DFT results

compound  symmetry  theory  heat of formation [eV/atom]  experimental value
TaFe₂Ir  F4̄3m, cubic  r2SCAN  -0.26  -
Ti₄NiBi₂  I4/mcm, tetragonal  r2SCAN  -0.34  -
MgFeTi₄O₁₀  Amm2, orthorhombic  r²SCAN+U  -3.06  -
RbLi₂As  Pmmn, orthorhombic  r²SCAN+rVV10  -0.70  -
TlBa₂CuO₅  P4/mmm, tetragonal  r2SCAN  -1.70  -
LaPtAuSi₂  I4mm, tetragonal  r2SCAN  -0.86  -
orthorhombic TlF  Pbcm  r2SCAN  -1.88  formation enthalpy -327 kJ/mol (orthorhombic, 298 K)
Cs2NaMnO4  P21/m  r²SCAN+U  -1.82  -